Within r2SCAN molecular dynamics, the recoil ejection of H3O from the surface of amorphous HfO2 with 6.7 OH per nm², then modified (added HCl: 6.7 per nm²) (non-covalently held H3O, kicked as one body along the outward normal with 3.361 eV, O depth 0.41 Å from the topmost atom, 1.19 nm² cell, 0 K, one trajectory) (remark: may be off, as the trajectory didn't conserve energy well; a learned potential made the glass) is found to have an emission angle θ with respect to the surface normal as the H2O comes clear of 30 degrees, a lateral kinetic energy of H2O as it clears the surface of 0.10 eV, an E_kin (rot. + vib.) of the outgoing H2O as it escapes the surface of 0.04 eV, a kinetic energy of the substrate when the H2O group clears the surface of 1.74 eV and a displacement of the most displaced slab atom as the departing H2O clears the surface of 3.39 Å. The recoil ejection of Cl from the surface of hydrogen-terminated Si0.5Ge0.5 (100)-(2×1) with singly capped dimer atoms, modified by adding 2.4 × 10¹⁴ cm⁻² of HCl (4.203 eV primary knock-on atom Cl in the topmost position, 1 Cl–Si bond to the slab, directed along the normal toward vacuum, 1.22 nm² cell, 0 K, one simulation) was studied in r2SCAN molecular dynamics, where its emission angle θ with respect to the surface normal as the Cl3Si comes clear equals 39 degrees, its lateral kinetic energy of Cl3Si as it clears the surface equals 0.10 eV, its E_kin (rot. + vib.) of the outgoing Cl3Si as it escapes the surface equals 0.68 eV, its kinetic energy of the substrate when the Cl3Si group clears the surface equals 0.18 eV and its displacement of the most displaced slab atom as the departing Cl3Si clears the surface equals 0.17 Å. The recoil ejection of Si from the surface of rearranged form of amorphous SiO2 with OH (kick along the outward normal to the Si atom and not to its ligands, which has 4 Si-O bonds to the surface or its ligands and lies 2.57 Å below the highest atom, 1.45 nm² cell at 0 K, one trajectory after a recoil of 29.8 eV) was studied in r2SCAN molecular dynamics (remark: a learned potential made the glass), where its emission angle θ with respect to the surface normal as the Si(OH) comes clear equals 16 degrees, its lateral kinetic energy of Si(OH) as it clears the surface equals 0.30 eV, its E_kin (rot. + vib.) of the outgoing Si(OH) as it escapes the surface equals 1.14 eV, its kinetic energy of the substrate when the Si(OH) group clears the surface equals 2.85 eV and its displacement of the most displaced slab atom as the departing Si(OH) clears the surface equals 1.96 Å. The recoil ejection of W from the surface of clean W(110) + 21.2 H/nm² (kick along the outward normal to W, 10 W-W and 4 W-H bonds to the surface, 1.21 Å below the highest atom, 0.85 nm² cell at 0 K, one trajectory at 10.82 eV recoil) was studied in r2SCAN molecular dynamics, where its emission angle θ with respect to the surface normal as the WH4 comes clear equals 1 degrees, its lateral kinetic energy of WH4 as it clears the surface equals 0.00 eV, its E_kin (rot. + vib.) of the outgoing WH4 as it escapes the surface equals 0.45 eV, its kinetic energy of the substrate when the WH4 group clears the surface equals 1.14 eV and its displacement of the most displaced slab atom as the departing WH4 clears the surface equals 2.74 Å.